Relaxed structures from a DFT study of rock-salt MgO with 2 Ga for Mg and 1 Mg vacancy in 16 formula units; lowest arrangement found, stress-free

They can include metastable forms, forms that only their symmetry keeps from distorting, and reference structures, such as a clean host or a free molecule. Many lattices were held, and may come from another functional. Learned potentials proposed many of the starting structures, and made any amorphous part.

A crystal, started in the rock salt structure (Ga2Mg13O16), relaxed in PBEsol with the lattice free:
{"group": "I4/mmm", "cell": {"a": 8.403, "c": 8.436}, "sites": [["Ga", "4c", 0, 0.5, 0], ["Mg", "2a", 0, 0, 0], ["Mg", "8h", 0.2464, 0.2464, 0.5], ["Mg", "16n", 0, 0.2434, 0.2539], ["O", "4d", 0, 0.5, 0.25], ["O", "4e", 0, 0, 0.2352], ["O", "8f", 0.25, 0.25, 0.25], ["O", "8i", 0, 0.2559, 0], ["O", "8j", 0, 0.2723, 0.5]]}

A crystal, started in the rock salt structure (Ga2Mg13O16), relaxed in r2SCAN+rVV10 with the lattice free:
{"group": "I4/mmm", "cell": {"a": 8.359, "c": 8.384}, "sites": [["Ga", "4c", 0, 0.5, 0], ["Mg", "2a", 0, 0, 0], ["Mg", "8h", 0.2462, 0.2462, 0.5], ["Mg", "16n", 0, 0.243, 0.2541], ["O", "4d", 0, 0.5, 0.25], ["O", "4e", 0, 0, 0.2356], ["O", "8f", 0.25, 0.25, 0.25], ["O", "8i", 0, 0.2557, 0], ["O", "8j", 0, 0.2718, 0.5]]}

A crystal, started in the rock salt structure (Ga2Mg13O16), relaxed in LDA with the lattice free:
{"group": "I4/mmm", "cell": {"a": 8.31, "c": 8.336}, "sites": [["Ga", "4c", 0, 0.5, 0], ["Mg", "2a", 0, 0, 0], ["Mg", "8h", 0.2463, 0.2463, 0.5], ["Mg", "16n", 0, 0.2431, 0.254], ["O", "4d", 0, 0.5, 0.25], ["O", "4e", 0, 0, 0.2356], ["O", "8f", 0.25, 0.25, 0.25], ["O", "8i", 0, 0.2557, 0], ["O", "8j", 0, 0.2719, 0.5]]}
